Relaxed structures from a DFT study of interstitial Li at the Lomer edge dislocation in C (Fd-3m)

They can include metastable forms and reference structures, such as a clean host or a free molecule. Learned potentials proposed many of the starting structures, and made any amorphous part.

The defect in the dipole's cell (C560Li, charge -1), relaxed in r2SCAN:
561
Lattice="12.608 -12.6352 -1.2587 12.6073 12.6352 1.2585 0 0 10.0687" pbc="T T T"
C 12.626 -11.263 -0.001
C 13.99 -10.376 -0.001
C 11.489 -10.321 -0.001
C 12.91 -7.663 -0.001
C 15.443 -7.69 -0.002
C 7.976 -7.569 -0.001
C 10.438 -7.628 -0.001
C 11.685 -6.756 -0.001
C 14.185 -6.771 -0.002
C 16.741 -6.787 -0.003
C 6.722 -6.738 -0.001
C 9.222 -6.741 -0.001
C 5.482 -4.233 -0.001
C 7.96 -4.232 -0.001
C 10.391 -4.133 -0.001
C 12.85 -4.072 -0.002
C 15.383 -4.042 -0.007
C 17.973 -4.008 -0.026
C 20.615 -3.941 0.018
C 6.721 -3.434 -0.001
C 4.313 -3.305 -0.001
C 9.129 -3.304 -0.001
C 11.546 -3.19 -0.001
C 14.039 -3.152 -0.003
C 16.598 -3.106 -0.008
C 22.023 -3.06 0.011
C 19.213 -3.015 0.016
C 5.925 -0.848 -0.001
C 7.521 -0.847 -0.001
C 1.003 -0.465 -0.002
C 3.505 -0.543 -0.001
C 9.943 -0.543 -0.001
C 12.452 -0.472 -0.001
C 14.976 -0.429 -0.001
C 23.705 -0.403 -0.006
C 17.563 -0.333 -0.002
C 21.191 -0.263 0.013
C 12.489 -12.151 1.259
C 14.072 -9.481 1.258
C 11.573 -9.432 1.26
C 12.872 -8.557 1.258
C 15.412 -8.601 1.258
C 10.407 -8.496 1.259
C 6.721 -5.902 1.258
C 9.22 -5.894 1.258
C 11.681 -5.875 1.258
C 14.18 -5.865 1.258
C 16.738 -5.861 1.258
C 19.316 -5.844 1.258
C 5.469 -5.069 1.258
C 7.973 -5.068 1.258
C 10.43 -5.003 1.258
C 12.897 -4.968 1.258
C 15.427 -4.951 1.258
C 18.007 -4.919 1.258
C 6.722 -2.625 1.258
C 4.383 -2.439 1.258
C 9.063 -2.438 1.258
C 11.451 -2.297 1.258
C 13.938 -2.254 1.258
C 16.476 -2.199 1.258
C 18.941 -2.222 1.258
C 22.179 -2.133 1.258
C 5.639 -1.675 1.258
C 7.806 -1.675 1.258
C 3.326 -1.432 1.258
C 10.121 -1.432 1.258
C 12.585 -1.362 1.258
C 15.09 -1.321 1.258
C 17.665 -1.287 1.257
C 23.591 -1.305 1.258
C 21.231 -1.038 1.258
Li 19.516 -0.528 1.258
C 5.173 1.192 1.258
C 8.274 1.193 1.258
C 2.544 1.315 1.258
C 10.906 1.313 1.258
C 13.44 1.361 1.258
C 15.917 1.427 1.258
C 22.776 1.463 1.258
C 18.251 1.666 1.258
C 20.439 1.693 1.258
C 6.722 2.078 1.258
C 3.98 2.187 1.258
C 9.465 2.189 1.258
C 12.068 2.257 1.258
C 14.581 2.296 1.258
C 16.985 2.429 1.258
C 21.698 2.454 1.258
C 19.336 2.623 1.258
C 5.422 4.907 1.257
C 8.012 4.913 1.258
C 10.602 4.955 1.258
C 13.142 4.97 1.258
C 15.617 4.999 1.258
C 18.077 5.062 1.258
C 6.714 5.853 1.258
C 9.293 5.866 1.259
C 11.86 5.87 1.258
C 14.366 5.875 1.258
C 16.83 5.89 1.258
C 15.657 8.502 1.257
C 10.642 8.615 1.259
C 13.193 8.568 1.257
C 14.503 9.446 1.257
C 12.005 9.496 1.258
C 12.625 -11.263 2.519
C 13.989 -10.376 2.517
C 11.491 -10.317 2.526
C 12.91 -7.663 2.517
C 15.443 -7.69 2.517
C 7.975 -7.57 2.517
C 10.438 -7.628 2.518
C 11.685 -6.756 2.517
C 14.185 -6.771 2.517
C 16.741 -6.787 2.518
C 6.722 -6.738 2.517
C 9.222 -6.741 2.517
C 5.482 -4.233 2.517
C 7.96 -4.232 2.517
C 10.391 -4.133 2.517
C 12.85 -4.072 2.518
C 15.383 -4.042 2.522
C 17.973 -4.008 2.541
C 20.615 -3.941 2.497
C 6.721 -3.434 2.517
C 4.313 -3.305 2.517
C 9.129 -3.304 2.517
C 11.546 -3.19 2.517
C 14.039 -3.152 2.518
C 16.598 -3.105 2.523
C 22.023 -3.06 2.504
C 19.213 -3.014 2.499
C 5.925 -0.847 2.517
C 7.521 -0.847 2.517
C 1.003 -0.464 2.517
C 3.505 -0.543 2.517
C 9.943 -0.543 2.517
C 12.452 -0.472 2.517
C 14.977 -0.429 2.516
C 23.705 -0.403 2.521
C 17.563 -0.333 2.518
C 21.191 -0.263 2.502
C 5.005 0.313 2.517
C 8.442 0.314 2.517
C 2.404 0.429 2.517
C 11.046 0.428 2.517
C 13.578 0.473 2.517
C 16.091 0.536 2.516
C 22.619 0.595 2.544
C 18.524 0.831 2.515
C 20.189 0.863 2.519
C 6.721 3.003 2.516
C 4.044 3.091 2.516
C 9.399 3.095 2.516
C 11.983 3.153 2.516
C 14.491 3.189 2.516
C 16.919 3.297 2.516
C 21.752 3.312 2.518
C 19.333 3.43 2.517
C 5.407 3.974 2.516
C 8.031 3.979 2.516
C 10.635 4.041 2.516
C 13.183 4.073 2.516
C 15.654 4.128 2.516
C 18.09 4.226 2.516
C 20.574 4.231 2.517
C 16.83 6.738 2.516
C 9.291 6.798 2.516
C 11.861 6.779 2.516
C 14.367 6.759 2.516
C 15.619 7.631 2.516
C 10.606 7.702 2.516
C 13.147 7.671 2.516
C 8.003 7.751 2.516
C 14.604 10.341 2.516
C 12.125 10.396 2.516
C 13.477 11.28 2.516
C 12.48 -12.153 3.776
C 14.071 -9.481 3.776
C 11.573 -9.431 3.778
C 12.873 -8.556 3.778
C 15.412 -8.601 3.776
C 10.405 -8.497 3.777
C 6.721 -5.902 3.775
C 9.22 -5.894 3.775
C 11.681 -5.874 3.776
C 14.18 -5.865 3.777
C 16.736 -5.866 3.784
C 19.317 -5.843 3.774
C 5.469 -5.069 3.775
C 7.973 -5.068 3.775
C 10.43 -5.003 3.776
C 12.898 -4.968 3.776
C 15.427 -4.953 3.779
C 18.001 -4.927 3.783
C 6.722 -2.625 3.775
C 4.379 -2.439 3.775
C 9.064 -2.438 3.775
C 11.458 -2.297 3.775
C 13.962 -2.255 3.776
C 16.551 -2.192 3.777
C 22.09 -2.174 3.768
C 19.283 -2.079 3.752
C 5.638 -1.675 3.775
C 7.806 -1.674 3.775
C 3.321 -1.432 3.775
C 10.124 -1.432 3.775
C 12.594 -1.359 3.776
C 15.123 -1.313 3.776
C 23.545 -1.294 3.775
C 17.748 -1.199 3.775
C 20.933 -1.165 3.752
C 5.172 1.191 3.775
C 8.274 1.193 3.775
C 2.543 1.315 3.776
C 10.906 1.314 3.775
C 13.44 1.362 3.775
C 15.917 1.428 3.774
C 22.779 1.464 3.784
C 18.251 1.661 3.774
C 20.432 1.677 3.777
C 6.722 2.078 3.775
C 3.979 2.187 3.775
C 9.465 2.19 3.775
C 12.068 2.258 3.775
C 14.581 2.296 3.775
C 16.986 2.427 3.773
C 21.693 2.447 3.778
C 19.336 2.617 3.773
C 5.422 4.907 3.775
C 8.012 4.913 3.775
C 10.602 4.955 3.775
C 13.142 4.97 3.775
C 15.617 4.999 3.775
C 18.077 5.062 3.775
C 6.714 5.853 3.774
C 9.293 5.866 3.774
C 11.86 5.87 3.774
C 14.366 5.875 3.775
C 16.829 5.89 3.775
C 15.657 8.502 3.775
C 10.642 8.615 3.774
C 13.193 8.568 3.776
C 14.503 9.446 3.775
C 12.005 9.496 3.774
C 12.619 -11.266 5.033
C 13.987 -10.377 5.033
C 11.482 -10.326 5.033
C 12.911 -7.662 5.034
C 15.442 -7.691 5.036
C 7.975 -7.57 5.034
C 10.437 -7.628 5.034
C 11.685 -6.756 5.034
C 14.185 -6.771 5.035
C 16.741 -6.788 5.036
C 6.722 -6.738 5.034
C 9.222 -6.741 5.034
C 5.481 -4.233 5.034
C 7.96 -4.232 5.034
C 10.393 -4.132 5.034
C 12.857 -4.07 5.034
C 15.398 -4.037 5.035
C 17.998 -3.977 5.033
C 20.632 -3.957 5.027
C 6.721 -3.434 5.034
C 4.311 -3.305 5.034
C 9.131 -3.304 5.034
C 11.55 -3.19 5.034
C 14.051 -3.149 5.034
C 16.63 -3.093 5.034
C 22.013 -3.076 5.029
C 19.313 -2.99 5.026
C 5.923 -0.847 5.034
C 7.521 -0.847 5.034
C 0.992 -0.468 5.034
C 3.501 -0.544 5.034
C 9.944 -0.544 5.034
C 12.456 -0.471 5.034
C 14.988 -0.426 5.034
C 23.678 -0.415 5.034
C 17.597 -0.319 5.033
C 21.072 -0.307 5.027
C 5.003 0.313 5.034
C 8.442 0.314 5.034
C 2.4 0.429 5.034
C 11.047 0.429 5.034
C 13.58 0.475 5.034
C 16.097 0.542 5.034
C 22.583 0.563 5.035
C 18.535 0.835 5.032
C 20.144 0.844 5.032
C 6.721 3.003 5.034
C 4.044 3.091 5.034
C 9.399 3.095 5.033
C 11.983 3.154 5.033
C 14.491 3.19 5.033
C 16.919 3.296 5.033
C 21.749 3.309 5.035
C 19.332 3.427 5.033
C 5.408 3.974 5.034
C 8.032 3.979 5.033
C 10.635 4.041 5.033
C 13.183 4.073 5.033
C 15.654 4.128 5.033
C 18.09 4.225 5.033
C 20.572 4.229 5.034
C 16.829 6.738 5.034
C 9.291 6.798 5.029
C 11.86 6.778 5.033
C 14.367 6.759 5.034
C 15.618 7.631 5.034
C 10.606 7.7 5.031
C 13.147 7.67 5.034
C 8.003 7.752 5.024
C 14.592 10.34 5.034
C 12.088 10.39 5.034
C 13.461 11.281 5.034
C 12.48 -12.153 6.291
C 14.071 -9.482 6.291
C 11.573 -9.432 6.289
C 12.872 -8.557 6.289
C 15.41 -8.603 6.292
C 10.405 -8.497 6.29
C 6.721 -5.902 6.292
C 9.22 -5.894 6.292
C 11.682 -5.874 6.292
C 14.183 -5.863 6.292
C 16.742 -5.857 6.292
C 19.323 -5.841 6.292
C 5.469 -5.069 6.292
C 7.973 -5.068 6.292
C 10.431 -5.002 6.292
C 12.901 -4.967 6.292
C 15.434 -4.948 6.292
C 18.021 -4.904 6.292
C 6.722 -2.625 6.292
C 4.378 -2.438 6.292
C 9.065 -2.437 6.292
C 11.461 -2.296 6.292
C 13.968 -2.254 6.292
C 16.568 -2.188 6.292
C 22.083 -2.177 6.292
C 19.311 -2.074 6.292
C 5.637 -1.675 6.292
C 7.806 -1.674 6.292
C 3.319 -1.433 6.292
C 10.125 -1.432 6.292
C 12.597 -1.359 6.292
C 15.129 -1.31 6.292
C 23.532 -1.3 6.292
C 17.763 -1.195 6.292
C 20.902 -1.179 6.292
C 5.171 1.191 6.292
C 8.274 1.193 6.292
C 2.541 1.313 6.292
C 10.906 1.314 6.292
C 13.441 1.362 6.292
C 15.918 1.43 6.292
C 22.755 1.444 6.292
C 18.249 1.665 6.292
C 20.424 1.672 6.292
C 6.722 2.078 6.292
C 3.978 2.186 6.292
C 9.465 2.19 6.292
C 12.068 2.258 6.292
C 14.581 2.297 6.292
C 16.986 2.43 6.292
C 21.684 2.441 6.292
C 19.334 2.617 6.292
C 5.423 4.907 6.293
C 8.013 4.913 6.292
C 10.602 4.955 6.291
C 13.142 4.97 6.292
C 15.617 4.999 6.292
C 18.077 5.061 6.292
C 6.717 5.854 6.292
C 9.293 5.866 6.29
C 11.86 5.869 6.292
C 14.366 5.875 6.292
C 16.83 5.89 6.292
C 15.655 8.502 6.292
C 10.64 8.611 6.291
C 13.189 8.567 6.292
C 14.498 9.446 6.292
C 11.994 9.493 6.292
C 12.625 -11.263 7.548
C 13.989 -10.377 7.549
C 11.491 -10.317 7.541
C 12.909 -7.663 7.549
C 15.442 -7.691 7.548
C 7.975 -7.57 7.55
C 10.438 -7.628 7.549
C 11.685 -6.756 7.549
C 14.184 -6.772 7.549
C 16.74 -6.788 7.547
C 9.222 -6.741 7.55
C 12.857 -4.071 7.55
C 15.397 -4.037 7.549
C 14.051 -3.149 7.55
C 16.63 -3.093 7.55
C 0.992 -0.468 7.55
C 23.678 -0.415 7.55
C 16.097 0.542 7.55
C 22.583 0.563 7.549
C 21.749 3.309 7.549
C 6.722 -6.738 7.55
C 5.481 -4.233 7.55
C 7.96 -4.232 7.55
C 10.393 -4.132 7.55
C 17.998 -3.977 7.551
C 20.632 -3.957 7.557
C 6.721 -3.434 7.55
C 4.311 -3.305 7.55
C 9.131 -3.304 7.55
C 11.55 -3.19 7.55
C 22.013 -3.077 7.555
C 19.313 -2.99 7.558
C 5.923 -0.847 7.55
C 7.521 -0.847 7.55
C 3.501 -0.544 7.55
C 9.944 -0.544 7.55
C 12.456 -0.471 7.55
C 14.988 -0.426 7.55
C 17.597 -0.319 7.551
C 21.072 -0.307 7.557
C 5.003 0.313 7.551
C 8.442 0.314 7.551
C 2.4 0.429 7.55
C 11.047 0.429 7.55
C 13.58 0.475 7.55
C 18.535 0.835 7.552
C 20.143 0.844 7.552
C 6.722 3.003 7.551
C 4.044 3.09 7.55
C 9.399 3.095 7.551
C 11.983 3.154 7.551
C 14.491 3.19 7.551
C 16.919 3.296 7.551
C 19.332 3.427 7.551
C 5.408 3.973 7.551
C 8.032 3.978 7.551
C 10.635 4.041 7.551
C 13.183 4.073 7.551
C 15.654 4.128 7.551
C 18.09 4.225 7.551
C 20.572 4.229 7.55
C 16.829 6.738 7.55
C 9.293 6.794 7.551
C 11.86 6.777 7.551
C 14.366 6.759 7.551
C 15.618 7.631 7.55
C 8.009 7.744 7.551
C 10.605 7.698 7.551
C 13.145 7.67 7.551
C 14.589 10.339 7.551
C 12.08 10.387 7.551
C 13.456 11.28 7.551
C 12.489 -12.151 8.808
C 14.072 -9.482 8.808
C 11.573 -9.432 8.807
C 12.872 -8.558 8.808
C 15.412 -8.601 8.808
C 10.407 -8.496 8.808
C 6.721 -5.902 8.809
C 9.22 -5.894 8.809
C 11.681 -5.875 8.808
C 14.18 -5.866 8.806
C 16.736 -5.866 8.8
C 19.316 -5.844 8.809
C 5.469 -5.069 8.809
C 7.973 -5.068 8.809
C 10.43 -5.003 8.809
C 12.898 -4.968 8.808
C 15.427 -4.953 8.805
C 18.001 -4.927 8.8
C 6.722 -2.625 8.809
C 4.379 -2.439 8.809
C 9.064 -2.438 8.809
C 11.458 -2.297 8.809
C 13.962 -2.255 8.808
C 16.551 -2.192 8.807
C 22.09 -2.174 8.816
C 19.284 -2.079 8.832
C 5.638 -1.675 8.809
C 7.806 -1.675 8.809
C 3.321 -1.432 8.809
C 10.124 -1.432 8.809
C 12.594 -1.359 8.808
C 15.123 -1.313 8.808
C 23.545 -1.294 8.809
C 17.748 -1.199 8.809
C 20.933 -1.165 8.832
C 5.172 1.191 8.809
C 8.274 1.193 8.809
C 2.543 1.314 8.809
C 10.906 1.314 8.809
C 13.44 1.362 8.809
C 15.917 1.428 8.81
C 22.779 1.464 8.799
C 18.251 1.66 8.81
C 20.432 1.676 8.807
C 6.723 2.078 8.809
C 3.979 2.186 8.809
C 9.465 2.19 8.809
C 12.068 2.258 8.809
C 14.581 2.296 8.809
C 16.986 2.427 8.811
C 21.693 2.447 8.806
C 19.336 2.617 8.811
C 5.423 4.907 8.808
C 8.013 4.913 8.809
C 10.602 4.955 8.81
C 13.142 4.97 8.809
C 15.617 4.999 8.809
C 18.077 5.062 8.809
C 6.717 5.854 8.81
C 9.293 5.866 8.811
C 11.86 5.869 8.81
C 14.366 5.875 8.809
C 16.829 5.89 8.809
C 15.655 8.502 8.809
C 10.64 8.611 8.811
C 13.189 8.567 8.809
C 14.498 9.446 8.809
C 11.994 9.493 8.81
C 22.619 0.595 10.04
C 5.005 0.313 10.068
C 8.442 0.314 10.068
C 2.404 0.429 10.067
C 11.046 0.428 10.067
C 13.578 0.473 10.067
C 16.091 0.536 10.068
C 18.524 0.831 10.069
C 20.189 0.863 10.065
C 6.722 3.003 10.068
C 4.044 3.091 10.067
C 9.399 3.095 10.068
C 11.983 3.153 10.068
C 14.491 3.189 10.068
C 16.919 3.297 10.068
C 21.752 3.312 10.066
C 19.333 3.43 10.067
C 5.408 3.974 10.067
C 8.032 3.979 10.068
C 10.635 4.041 10.068
C 13.183 4.073 10.068
C 15.654 4.128 10.068
C 18.09 4.226 10.067
C 20.574 4.231 10.067
C 16.829 6.738 10.067
C 9.291 6.798 10.072
C 11.86 6.778 10.068
C 14.367 6.759 10.067
C 15.618 7.631 10.067
C 10.606 7.7 10.07
C 13.147 7.67 10.068
C 8.003 7.752 10.077
C 14.592 10.34 10.067
C 12.088 10.39 10.067
C 13.461 11.281 10.067
